Calculated properties

Task: estimate the CCSD(T)//ωB97X-D3(BJ) result for the gas-phase proton-transfer reaction GaF₃ + HCOOH → Ga(HCOO)F₂ + HF (remark: the same calculation in ωB97M-V missed its lab check on activation energies; the saddle lies below the separated products; its basis overbinds saddles with such heavy atoms, so the barrier is probably too low).
Answer: ΔH‡ (298 K, singlet path, vs. separated reactants) -67.1 kJ mol⁻¹

Task: estimate the r2SCAN-D4//PBE0-D3(BJ) result for the gas-phase reaction Rh(allyl)3 + NH3 → Rh(allyl)2(NH2) + propene (remark: not checked against measurements; the barrier from the reactants' complex may be much higher).
Answer: single-step enthalpy barrier at 298 K from separated reactants 130.2 kJ mol⁻¹